DFT results

When a Zn atom (neighbours O at 1.96, 2.06, 2.09 and 2.23 Å; nearest metal Zn at 2.72 Å; 5.21 Å from the defect) at an O vacancy holding one H (charge 0; as H on metal; the missing O was bonded to 2 Ga and 1 Zn; nearest metals Zn at 1.6 Å, Ga at 2.0 Å, Ga at 2.6 Å, Ga at 3.2 Å and Zn at 3.2 Å) in amorphous gallium-zinc oxide (1:2 Ga:Zn) is calculated with r2SCAN meta-GGA (remark: not checked against measurements; a learned potential made the glass; it may ionize in a larger cell; the isotropic part lacks core polarization; this form is never the stable one in HSE06), the isotropic value of the ⁶⁷Zn hyperfine A tensor is 140 MHz, the principal value of A(⁶⁷Zn) with the smallest magnitude is 130 MHz, the intermediate-magnitude ⁶⁷Zn A-tensor principal component is 133 MHz and the largest-magnitude ⁶⁷Zn A-tensor principal component is 158 MHz. We ran HSE06 on r2SCAN geometries on a Zn atom (neighbours O at 1.95, 1.99 and 2.01 Å; H at 1.76 Å; nearest metal Ga at 3.00 Å; 1.76 Å from the defect) at an O vacancy holding one H (charge 0; as H on metal; the missing O was bonded to 2 Ga and 1 Zn; nearest metals Ga at 1.8 Å, Zn at 2.0 Å, Ga at 2.4 Å, Ga at 2.6 Å and Zn at 3.2 Å) in amorphous gallium-zinc oxide (2:1 Ga:Zn) (remark: not checked against measurements; a learned potential made the glass; it may ionize in a larger cell; the isotropic part lacks core polarization; this form is never the stable one in HSE06) and found that its isotropic value of the ⁶⁷Zn hyperfine A tensor is 65.0 MHz, its principal value of A(⁶⁷Zn) with the smallest magnitude is 61.0 MHz, its intermediate-magnitude ⁶⁷Zn A-tensor principal component is 61.9 MHz and its largest-magnitude ⁶⁷Zn A-tensor principal component is 72.2 MHz. When a Zn atom (neighbours O at 1.93, 1.95, 2.02, 2.25 and 2.32 Å; nearest metal Ga at 2.99 Å; 5.19 Å from the defect) at an O vacancy holding one H (charge 0; as H on metal; the missing O was bonded to 2 Ga and 2 Zn; nearest metals Ga at 1.8 Å, Ga at 2.1 Å, Zn at 2.5 Å, Zn at 2.9 Å and Zn at 2.9 Å) in amorphous In-Ga-Zn-O (In:Ga:Zn = 1:3:6) is calculated with LAK on r2SCAN geometries (remark: not checked against measurements; a learned potential made the glass; the isotropic part lacks core polarization; this form is never the stable one in HSE06), the isotropic value of the ⁶⁷Zn hyperfine A tensor is 15.0 MHz, the principal value of A(⁶⁷Zn) with the smallest magnitude is 14.2 MHz, the intermediate-magnitude ⁶⁷Zn A-tensor principal component is 14.4 MHz and the largest-magnitude ⁶⁷Zn A-tensor principal component is 16.3 MHz. We ran HSE06 on r2SCAN geometries on a Zn atom (neighbours O at 1.94, 1.97, 2.04 and 2.05 Å; nearest metal Ga at 3.18 Å; 5.08 Å from the defect) at an O vacancy holding one H (charge 0; as H on metal; the missing O was bonded to 2 Ga and 1 Zn; nearest metals Ga at 1.9 Å, Ga at 2.1 Å, Zn at 2.5 Å, Zn at 2.8 Å and Zn at 2.8 Å) in amorphous gallium-zinc oxide (1:5 Ga:Zn) (remark: not checked against measurements; a learned potential made the glass; it may ionize in a larger cell; the isotropic part lacks core polarization; this form is never the stable one in HSE06) and found that its isotropic value of the ⁶⁷Zn hyperfine A tensor is 7.2 MHz, its principal value of A(⁶⁷Zn) with the smallest magnitude is 6.8 MHz, its intermediate-magnitude ⁶⁷Zn A-tensor principal component is 7.0 MHz and its largest-magnitude ⁶⁷Zn A-tensor principal component is 7.7 MHz. We ran r2SCAN meta-GGA on a Zn atom (neighbours O at 1.91, 1.99 and 1.99 Å; H at 1.76 Å; nearest metal In at 2.93 Å; 1.76 Å from the defect) at an O vacancy with one H 3.3 Å away (charge 0; as H on metal; the missing O was bonded to 1 In, 1 Ga and 1 Zn; the metals nearest to the vacant site are In at 1.7 Å, Zn at 2.1 Å, In at 2.2 Å, Ga at 3.4 Å and In at 3.5 Å) in amorphous In-Ga-Zn oxide (In:Ga:Zn = 2:1:2) (remark: not checked against measurements; a learned potential made the glass; the isotropic part lacks core polarization; this form is never the stable one in HSE06) and found that its isotropic value of the ⁶⁷Zn hyperfine A tensor is -10.4 MHz, its principal value of A(⁶⁷Zn) with the smallest magnitude is -8.5 MHz, its intermediate-magnitude ⁶⁷Zn A-tensor principal component is -10.0 MHz and its largest-magnitude ⁶⁷Zn A-tensor principal component is -12.7 MHz. When a Zn atom (neighbours O at 1.94, 1.95, 1.98 and 2.35 Å; nearest metal Ga at 2.87 Å; 1.92 Å from the defect) at an O vacancy with one H 3.1 Å away (charge 0; as H on metal; the missing O was bonded to 1 In, 1 Ga and 2 Zn; the metals nearest to the vacant site are Zn at 1.9 Å, In at 2.2 Å, In at 2.4 Å, Ga at 2.7 Å and Ga at 3.4 Å) in amorphous In-Ga-Zn-O (In:Ga:Zn = 4:2:3) is calculated with HSE06 on r2SCAN geometries (remark: not checked against measurements; a learned potential made the glass; it may ionize in a larger cell; the isotropic part lacks core polarization; this form is never the stable one in HSE06), the isotropic value of the ⁶⁷Zn hyperfine A tensor is 78.4 MHz, the principal value of A(⁶⁷Zn) with the smallest magnitude is 74.7 MHz, the intermediate-magnitude ⁶⁷Zn A-tensor principal component is 75.8 MHz and the largest-magnitude ⁶⁷Zn A-tensor principal component is 84.8 MHz. We ran LAK on r2SCAN geometries on a Zn atom (neighbours O at 1.96, 1.99 and 2.04 Å; nearest metal Zn at 2.79 Å; 5.29 Å from the defect) with the most spin in its sphere at an O vacancy holding one H (charge 0; as H on metal; the missing O was bonded to 4 Zn; nearest metals Zn at 1.9 Å, Zn at 2.1 Å, Zn at 2.1 Å, Zn at 2.7 Å and Zn at 3.3 Å) in amorphous In-Zn oxide (In:Zn = 1:3) (remark: not checked against measurements; a learned potential made the glass; the structure isn't a minimum in HSE06; it may ionize in a larger cell; the isotropic part lacks core polarization; this form is never the stable one in HSE06) and found that its isotropic value of the ⁶⁷Zn hyperfine A tensor is 429 MHz, its principal value of A(⁶⁷Zn) with the smallest magnitude is 418 MHz, its intermediate-magnitude ⁶⁷Zn A-tensor principal component is 418 MHz and its largest-magnitude ⁶⁷Zn A-tensor principal component is 450 MHz. We ran LAK on r2SCAN geometries on a Zn atom (neighbours O at 1.93, 1.93 and 2.08 Å; nearest metal Zn at 2.64 Å; 1.68 Å from the defect) with the most spin in its sphere at an O vacancy with one H 2.3 Å away (charge 0; as H on metal; the missing O was bonded to 1 In and 3 Zn; the metals nearest to the vacant site are Zn at 1.7 Å, Zn at 1.8 Å, Zn at 1.8 Å, In at 2.3 Å and Ga at 3.6 Å) in amorphous In-Ga-Zn oxide (In:Ga:Zn = 1:1:4) (remark: not checked against measurements; a learned potential made the glass; it may ionize in a larger cell; the isotropic part lacks core polarization; this form is never the stable one in HSE06) and found that its isotropic value of the ⁶⁷Zn hyperfine A tensor is 213 MHz, its principal value of A(⁶⁷Zn) with the smallest magnitude is 198 MHz, its intermediate-magnitude ⁶⁷Zn A-tensor principal component is 204 MHz and its largest-magnitude ⁶⁷Zn A-tensor principal component is 236 MHz. When a Zn atom (neighbours O at 1.90, 1.95 and 2.05 Å; nearest metal Zn at 2.85 Å; 2.08 Å from the defect) with the most spin in its sphere at an O vacancy holding one H (charge 0; as H on metal; the missing O was bonded to 1 Ga and 2 Zn; nearest metals Ga at 1.7 Å, Zn at 2.0 Å, Zn at 2.1 Å, Ga at 2.9 Å and Zn at 3.3 Å) in amorphous gallium-zinc oxide (1:1 Ga:Zn) is calculated with HSE06 on r2SCAN geometries (remark: not checked against measurements; a learned potential made the glass; it may ionize in a larger cell; the isotropic part lacks core polarization; this form is never the stable one in HSE06), the isotropic value of the ⁶⁷Zn hyperfine A tensor is 529 MHz, the principal value of A(⁶⁷Zn) with the smallest magnitude is 517 MHz, the intermediate-magnitude ⁶⁷Zn A-tensor principal component is 518 MHz and the largest-magnitude ⁶⁷Zn A-tensor principal component is 553 MHz. We ran LAK on r2SCAN geometries on a Zn atom (neighbours O at 1.98, 2.01, 2.09 and 2.28 Å; H at 1.74 Å; nearest metal Ga at 3.19 Å; 1.74 Å from the defect) at an O vacancy with one H 2.8 Å away (charge 0; as H on metal; the missing O was bonded to 1 In, 1 Ga and 2 Zn; the metals nearest to the vacant site are Ga at 2.0 Å, In at 2.0 Å, Zn at 2.2 Å, Zn at 2.5 Å and In at 3.6 Å) in amorphous In-Ga-Zn oxide (In:Ga:Zn = 3:2:1) (remark: not checked against measurements; a learned potential made the glass; it may ionize in a larger cell; the isotropic part lacks core polarization; this form is never the stable one in HSE06) and found that its isotropic value of the ⁶⁷Zn hyperfine A tensor is -20.4 MHz, its principal value of A(⁶⁷Zn) with the smallest magnitude is -17.6 MHz, its intermediate-magnitude ⁶⁷Zn A-tensor principal component is -20.2 MHz and its largest-magnitude ⁶⁷Zn A-tensor principal component is -23.3 MHz. We ran HSE06 on r2SCAN geometries on a Zn atom (neighbours O at 1.94, 1.95 and 2.04 Å; nearest metal Zn at 2.76 Å; 1.85 Å from the defect) with the most spin in its sphere at an O vacancy with one H 2.0 Å away (charge 0; as H on metal; the missing O was bonded to 4 Zn; the metals nearest to the vacant site are Zn at 1.9 Å, Zn at 1.9 Å, Zn at 2.3 Å, Zn at 2.4 Å and Zn at 3.4 Å) in amorphous indium-zinc oxide (1:5 In:Zn) (remark: not checked against measurements; a learned potential made the glass; it may ionize in a larger cell; the isotropic part lacks core polarization; this form is never the stable one in HSE06) and found that its isotropic value of the ⁶⁷Zn hyperfine A tensor is 242 MHz, its principal value of A(⁶⁷Zn) with the smallest magnitude is 232 MHz, its intermediate-magnitude ⁶⁷Zn A-tensor principal component is 234 MHz and its largest-magnitude ⁶⁷Zn A-tensor principal component is 260 MHz. When a Zn atom (neighbours O at 1.90, 1.93, 1.95 and 2.36 Å; H at 1.74 Å; nearest metal Ga at 2.96 Å; 1.74 Å from the defect) at an O vacancy holding two H (charge +1; as two H on metals; the missing O was bonded to 2 Ga and 1 Zn; nearest metals Ga at 1.8 Å, Ga at 2.2 Å, Zn at 2.3 Å, Ga at 2.9 Å and Ga at 3.2 Å) in amorphous gallium-zinc oxide (5:1 Ga:Zn) is calculated with r2SCAN meta-GGA (remark: a learned potential made the glass; the structure isn't a minimum in HSE06; the isotropic part lacks core polarization; this form is never the stable one in HSE06), the isotropic value of the ⁶⁷Zn hyperfine A tensor is -42.6 MHz, the principal value of A(⁶⁷Zn) with the smallest magnitude is -16.7 MHz, the intermediate-magnitude ⁶⁷Zn A-tensor principal component is -52.9 MHz and the largest-magnitude ⁶⁷Zn A-tensor principal component is -58.2 MHz.